Computed values

With r2SCAN+rVV10, we obtain for the Ca-Pd-Bi compound Ca$_{3}$PdBi$_{3}$ (space group C2/m, monoclinic) a states at the Fermi level of 0.37 per eV per atom.
With r²SCAN, we obtain for Sc$_{2}$CoAs (scandium cobalt arsenide) (space group P2$_{1}$/m, monoclinic) a states at the Fermi level of 0.27 per eV per atom.
Calculations on the La-Ir-Ga compound La$_{3}$Ir$_{2}$Ga$_{2}$ (space group Pbcm, orthorhombic) with r²SCAN yield a states at the Fermi level of 0.51 per eV per atom.
Calculations on the Ca-Mg-Sn compound CaMg$_{3}$Sn$_{2}$ (space group C2/m, monoclinic) with r²SCAN yield a states at the Fermi level of 0.34 per eV per atom.
With r²SCAN, we obtain for Hf3Zn2Al3 (space group Cmcm) a states at the Fermi level of 0.36 per eV per atom.
With r²SCAN, we obtain for LaPtP (lanthanum platinum phosphide) (space group P6$_{3}$/mmc, hexagonal) a states at the Fermi level of 0.28 per eV per atom.
With r²SCAN, we obtain for the Y-Au-In compound YAu$_{4}$In (space group P4/mmm, tetragonal) a states at the Fermi level of 0.37 per eV per atom.
With r2SCAN+rVV10, we obtain for SrScAs (strontium scandium arsenide) (space group I4/mmm, tetragonal) a states at the Fermi level of 0.54 per eV per atom.
With r²SCAN, we obtain for Sc4Ni7Ge6 (space group Im-3m) a states at the Fermi level of 0.67 per eV per atom.
With r²SCAN, we obtain for NiPt12Zn3 (space group P4/mmm) a states at the Fermi level of 0.86 per eV per atom.
With r²SCAN, we obtain for Y5PtSe4 (space group I4/mmm) a states at the Fermi level of 0.53 per eV per atom.
Calculations on Ti2AlN (space group P63/mmc) with r²SCAN yield a states at the Fermi level of 0.46 per eV per atom.